First-principles data

Within r2SCAN+D3(BJ), Nb2Te in P4/nmm, #129 is found to have a lattice parameter along the a axis of 3.472 angstrom, a length of lattice vector c of 10.63 angstrom, a ρ of 8.125 g/cm³, a mean distance to the closest neighbouring atom of 2.858 angstrom and a mean Te–neighbor distance (5 nearest neighbors) of 2.883 angstrom.
Within DFT (PBEsol), Ti4SiC2S in P-6m2, #187 is found to have a density of electronic states g(E) within roughly 0.2 eV on either side of the Fermi level of 0.341 states/eV per atom, an arithmetic mean of the Voigt and Reuss shear moduli of 138.4 GPa, a polycrystalline Young's modulus (Hill) of 332.2 GPa, an elastic stiffness c11 of 340.8 GPa, an elastic stiffness c12 of 91.48 GPa and an elastic stiffness c13 of 109.7 GPa.
CaK2H3F in Immm, #71 (ε_biax = +0.5% in the (001) plane) was studied in PBEsol+D4 (remark: without LO-TO splitting), where its ω_max(Γ) equals 1267 cm^-1.
Ag2WS4 in I-42m was studied in r2SCAN+rVV10 (remark: without LO-TO splitting), where its ω_max(Γ) equals 452 cm^-1.
TiSe3 in Cmcm, #63 (lattice fixed to that of TiS3) was studied in HSEsol+SOC, where its computed bandgap equals 0.0 eV.
Within r2SCAN+D3(BJ)-ATM, InCu2 in R3m, #160 (lattice fixed to that of Ag2In) is found to have a density of electronic states g(E) within roughly 0.2 eV on either side of the Fermi level of 0.357 states/eV per atom, a ħω_p (directional average) of 7.790 eV, a Drude plasma frequency for light polarized in the basal plane of 7.911 eV, a free-carrier plasma energy in the c direction of 7.544 eV, a ρ0λ averaged over transport directions of 9.480 10⁻¹⁶ Ω m² and a bulk resistivity × MFP, basal plane of 9.135 10⁻¹⁶ Ω m².
Within HSE06+D3(BJ), WMoS3Se in P3m1 is found to have a computed min. direct gap of 1.453 eV.
MoMnFeAl in P4mm (+1.2% biaxial strain in the (100) plane) was studied in hybrid DFT (HSE06), where its density of electronic states g(E) within roughly 0.2 eV on either side of the Fermi level equals 0.203 states/eV per atom, its ⟨vF⟩ equals 3.963 10⁵ m/s, its strain-induced change in total energy equals 5.505 meV atom⁻¹ and its average of the two in-plane principal stresses (tension taken as positive) equals 5.727 GPa.
Hg2CdMgSe4 in I-42m, #121 (uniaxial [100] strain of -1.6%) was studied in hybrid DFT (HSE06), where its computed min. direct gap equals 1.047 eV, its strain-induced change in total energy equals 0.597 meV atom⁻¹ and its axial stress under uniaxial loading (tensile positive) equals -0.408 GPa.
Sr6SbAs2Br3 in C2/m, #12 was studied in hybrid DFT (HSE06) (remark: doubtful: it includes the strain energy of another functional's geometry), where its energy of mixing ΔE_mix (reference states: Sr2SbBr and Sr2AsBr, both in space group R-3m) equals 3.538 meV atom⁻¹.
SeS2 in P1, #1 was studied in HSEsol, where its computed bandgap equals 2.7 eV.
Within DFT (PBEsol), AgYSr2F8 in I4/mmm, #139 is found to have an arithmetic mean of the Voigt and Reuss shear moduli of 28.89 GPa, a polycrystalline Young's modulus (Hill) of 77.12 GPa, an elastic stiffness c11 of 117.0 GPa, an elastic stiffness c12 of 59.61 GPa and an elastic stiffness c13 of 52.26 GPa.
Within AM05, CaSr2BaSe2S2 in P2/m, #10 is found to have a ΔEf of -2.0 eV per atom.
Within PET-OMat-S (machine-learned potential), HfAuGa in F-43m (remark: without LO-TO splitting) is found to have an ω_max(Γ) of 167 cm^-1.
Within DFT (PBEsol), TaSi2 in P4/nmm, #129 is found to have a ΔEf of -0.4 eV per atom. In experiments on TaSi2 (P6222), the formation enthalpy is -119.2 kJ/mol, or -0.4118 eV/atom (298 K).
Within DFT (r2SCAN), Mg2NbIn in P4/mmm is found to have an electron-phonon resistivity at 300 K of 13 μΩ-cm.
CrZnF6 in R-3, #148 was studied in LDA+SOC, where its maximum local spin moment equals 1.866 Bohr magnetons and its maximum absolute local orbital moment equals 0.110 Bohr magnetons.
Within MS-PBEl, Ta3Te in Pm-3n, #223 is found to have a ΔEf of 0.0 eV per atom.
ZnPd5V in P4/mmm, #123 was studied in hybrid DFT (HSE06), where its computed bandgap equals 0.0 eV.
RuCuAl2 in Fm-3m was studied in DFT (r2SCAN), where its electron-phonon coupling strength λ equals 0.355 and its electron mean free path at 300 K equals 9.763 nm.
In2AlAg3Zr6 in Cmmm, #65 was studied in PET-MAD-S 1.6 (machine-learned potential), where its mean atomic volume equals 20 Å^3/atom.
RbCs2AsF6 in Fm-3m, #225 (uniaxial [110] strain of +0.8%) was studied in PET-MAD-S 1.6 (machine-learned potential), where its mean atomic volume equals 21 Å^3/atom.
TiNbCoSi2 in I-4m2 (at 5 GPa) was studied in DFT (r2SCAN), where its ΔV/V equals -3.083 %.
Within r2SCAN+D3(BJ), ZrTiSnS6 in P3m1 (+1% uniaxial strain along [11-20]) is found to have a strain-induced change in total energy of 0.898 meV atom⁻¹ and an axial stress under uniaxial loading (tensile positive) of 1.311 GPa.
Within DFT-LDA, IrRuZrSc in F-43m, #216 is found to have a density of electronic states g(E) within roughly 0.2 eV on either side of the Fermi level of 0.256 states/eV per atom, an arithmetic mean of the Voigt and Reuss shear moduli of 84.82 GPa, a polycrystalline Young's modulus (Hill) of 223.4 GPa, an elastic stiffness c11 of 324.9 GPa, an elastic stiffness c12 of 142.3 GPa and an elastic stiffness c44 of 80.77 GPa.
Within OFR2, Nb2TaZrN4 in P4mm, #99 is found to have a ΔEf of -1.4 eV per atom.
MnTi4Zr in P-1, #2 was studied in hybrid DFT (HSE06), where its computed bandgap equals 0.0 eV.
Within hybrid DFT (HSE06), ZnFeY2C in P4/mmm, #123 (under uniaxial strain of +3.6% in the [110] direction, other dimensions fixed) is found to have a computed bandgap of 0.0 eV.
Within DFT (r2SCAN), InCuGeTe3Se in P1, #1 is found to have a softest optical mode frequency at q = 0 (negative if unstable) of 57.15 cm^-1.
Hg2ZnMgS4 in Cm, #8 was studied in DFT (r2SCAN), where its mean atomic volume equals 23 Å^3/atom.
Ba3Se2Te in P-3m1, #164 was studied in N12, where its mean atomic volume equals 38 Å^3/atom.
Y2SSe2 in Immm (+3% biaxial strain in the (100) plane, other dimensions held) was studied in WC, where its strain-induced change in total energy equals 16.91 meV atom⁻¹ and its average of the two in-plane principal stresses (tension taken as positive) equals 3.312 GPa.